At the r2SCAN meta-GGA level, La3AuCu2 (space group P4/mmm) shows a density ρ of 8.141 g cm⁻³, a ⟨dNN⟩ of 3.184 Å, a unit-cell edge length a of 3.693 Å, a c lattice constant of 11.08 Å and an average distance from the Cu site to its 14 nearest neighbors of 3.392 Å.
At the r2SCAN meta-GGA level, Ta₅NbCd₃Ag (space group No. 38) shows a density ρ of 12.82 g cm⁻³, a ⟨dNN⟩ of 2.828 Å, a unit-cell edge length a of 4.777 Å, a unit-cell edge length b of 4.778 Å, a c lattice constant of 16.37 Å and an average nearest-neighbor distance around Ta (CN = 8) of 2.864 Å.
According to r2SCAN meta-GGA, CuAuCdGeTe₄ (space group No. 82) has a density ρ of 6.600 g cm⁻³, a ⟨dNN⟩ of 2.630 Å, a unit-cell edge length a of 6.284 Å, a c lattice constant of 12.18 Å and an average distance from the Ge site to its 4 nearest neighbors of 2.646 Å.
At the r2SCAN meta-GGA level, KLi₂Ag₂NBr₂ (space group No. 166) shows a density ρ of 4.547 g cm⁻³, a ⟨dNN⟩ of 2.477 Å, a unit-cell edge length a of 3.886 Å, a c lattice constant of 37.07 Å, a mean nearest-neighbour distance of Li of 2.253 Å and a mean nearest-neighbour distance of Ag of 2.124 Å.
At the r2SCAN meta-GGA level, Sc₂AuO₂ (space group No. 139) shows a density ρ of 7.227 g cm⁻³, a ⟨dNN⟩ of 2.283 Å, a unit-cell edge length a of 3.640 Å, a c lattice constant of 11.06 Å and an average distance from the Sc site to its 4 nearest neighbors of 2.073 Å.
According to HSE06 hybrid DFT, ordered AgInSe₀.₅S₀.₅Te (space group No. 1) has a density ρ of 5.594 g cm⁻³, a ⟨dNN⟩ of 2.607 Å, a unit-cell edge length a of 6.267 Å, a unit-cell edge length b of 6.304 Å, a c lattice constant of 7.464 Å and an average nearest-neighbor distance around S (CN = 4) of 2.540 Å.
According to r2SCAN meta-GGA, NbNi₂Cu (space group No. 123) has a density ρ of 8.970 g cm⁻³, a ⟨dNN⟩ of 2.544 Å, a unit-cell edge length a of 4.164 Å, a c lattice constant of 2.924 Å and an average distance from the Ni site to its 12 nearest neighbors of 2.674 Å.
According to DFT (PBEsol), KLi2Sb (space group R3m) has a density ρ of 2.440 g cm⁻³, a ⟨dNN⟩ of 2.859 Å, a unit-cell edge length a of 4.762 Å, a c lattice constant of 18.17 Å and an average distance from the Sb site to its 6 nearest neighbors of 2.782 Å.
At the r2SCAN+rVV10 level, CaPb₂BrCl₅ (space group No. 8) shows a density ρ of 4.452 g cm⁻³, a ⟨dNN⟩ of 2.797 Å, a unit-cell edge length a of 16.55 Å, a unit-cell edge length b of 4.287 Å, a c lattice constant of 7.490 Å and a conventional unit cell angle β of 92.46 degrees.
According to r2SCAN meta-GGA, BaCaCu4Si4 (space group Cmmm) has a density ρ of 5.163 g cm⁻³, a ⟨dNN⟩ of 2.578 Å, a unit-cell edge length a of 5.909 Å, a unit-cell edge length b of 9.911 Å, a c lattice constant of 5.974 Å and an average distance from the Cu site to its 4 nearest neighbors of 2.438 Å.
According to r2SCAN meta-GGA, CaMg5N2Bi2 (space group I4/mmm) has a density ρ of 5.618 g cm⁻³, a ⟨dNN⟩ of 2.404 Å, a unit-cell edge length a of 6.253 Å, a c lattice constant of 9.185 Å, an average nearest-neighbor distance around Ca (CN = 2) of 2.422 Å and an average nearest-neighbor distance around Mg (CN = 2) of 2.206 Å.
At the r2SCAN meta-GGA level, PtAgCu₃ (space group No. 160) shows a density ρ of 12.07 g cm⁻³, a ⟨dNN⟩ of 2.573 Å, a unit-cell edge length a of 2.695 Å, a c lattice constant of 32.38 Å and an average distance from the Pt site to its 12 nearest neighbors of 2.743 Å.